- BaPd2Ge2 (I4/mmm): DFT (r2SCAN) theoretical VBM–CBM gap 0.00 eV
- tellurium(IV) chloride (TeCl4) (C2/c): r²SCAN+rVV10 theoretical VBM–CBM gap 3.22 eV
- Fr2NaAlH6 (Fm-3m): hybrid DFT (HSE06) theoretical VBM–CBM gap 2.87 eV
- K2CeTe3O12 (R-3m): hybrid DFT (HSE06) theoretical VBM–CBM gap 3.46 eV
- Cu2VTe3 (C2/m): hybrid DFT (HSE06) theoretical VBM–CBM gap 0.00 eV
- La3NiZn2 (Pnma): DFT (r2SCAN) theoretical VBM–CBM gap 0.00 eV
- KUNbO6 (Pnma): hybrid DFT (HSE06) theoretical VBM–CBM gap 3.92 eV
- Y2MoCoSi2C (Cm): DFT (r2SCAN) theoretical VBM–CBM gap 0.00 eV
- LaIr2Ge4 (Pnma): DFT (r2SCAN) theoretical VBM–CBM gap 0.00 eV
- Ba2CaSeO6 (Fm-3m): GW (G₀W₀@r²SCAN) theoretical VBM–CBM gap 4.93 eV
- Tl2PdICl3 (Amm2): hybrid DFT (HSE06) theoretical VBM–CBM gap 1.63 eV
- Y3Pd2Si3 (Cmcm): DFT (r2SCAN) theoretical VBM–CBM gap 0.00 eV
- NaAg5F8 (C2): hybrid DFT (HSE06) theoretical VBM–CBM gap 1.58 eV
- Eu3Os2O10 (C2/m): hybrid DFT (HSE06) theoretical VBM–CBM gap 0.48 eV
- Y3GeO5(OH)3 (P2_1/m): hybrid DFT (HSE06) theoretical VBM–CBM gap 6.10 eV
- Cu2Cr3TiS8 (R-3m): hybrid DFT (HSE06) theoretical VBM–CBM gap 0.00 eV
- Ca2Mg6Ge3 (P-62m): DFT (r2SCAN) theoretical VBM–CBM gap 0.00 eV
- MgV4O9 (P4/n): hybrid DFT (HSE06) theoretical VBM–CBM gap 3.89 eV
- LiNpF6 (Fm-3m): DFT (r2SCAN) theoretical VBM–CBM gap 1.26 eV
- Rb2CrBr6 (Fm-3m): hybrid DFT (HSE06) theoretical VBM–CBM gap 0.00 eV
- BaCaCuF6 (Imma): DFT (r2SCAN) theoretical VBM–CBM gap 1.34 eV
- C20H22AuF6N2O6Sb (P-1): hybrid DFT (HSE06) theoretical VBM–CBM gap 3.87 eV
- RbFeS2 (C2/c): hybrid DFT (HSE06) theoretical VBM–CBM gap 2.49 eV
- Cs2CaAt2Cl2 (I4/mmm): hybrid DFT (HSE06) theoretical VBM–CBM gap 4.62 eV
- BaPbHgCl6 (P-31c): r²SCAN+rVV10 theoretical VBM–CBM gap 3.28 eV
- HgIn2Te2Se2 (P1): r²SCAN+rVV10 theoretical VBM–CBM gap 0.88 eV
- Ba4AuSe3 (Pm-3m): hybrid DFT (HSE06) theoretical VBM–CBM gap 0.00 eV
- CaMn(BO3)2 (R-3): hybrid DFT (HSE06) theoretical VBM–CBM gap 3.79 eV
- Ba3CdTe2O9 (P-3m1): hybrid DFT (HSE06) theoretical VBM–CBM gap 0.00 eV
- C18H18N4NiO6 (P-1): r²SCAN+rVV10 theoretical VBM–CBM gap 2.14 eV
- potassium yttrium double sulfate (KY(SO4)2) (P-3): hybrid DFT (HSE06) theoretical VBM–CBM gap 7.61 eV
- LaIrAs2 (R-3m): hybrid DFT (HSE06) theoretical VBM–CBM gap 0.00 eV